The reaction Sb2(g) → Sb2* (adsorption of a growth species) on H-covered InP(001)-2×2 (one H on each dimer, 1.39 nm² cell) was studied in r2SCAN+rVV10, where its shortest bond from the adsorbed Sb to the surface's In equals 3.00 Å and its shortest bond from the adsorbed Sb to the surface's P equals 2.54 Å.